{"formula": "bare Cu(110) surface", "case": "surface Cu atom (bonded to 7 Cu; level with the surface's top heavy atom; one of 12 alike)", "xc": "PBEsol ΔSCF on r²SCAN+rVV10 geometries", "Cu 2p3/2 BE (vs. EF, one-point calibration to experiment) [eV]": 932.36, "Cu 2p3/2 core-level shift with respect to the substrate line [eV]": -0.45}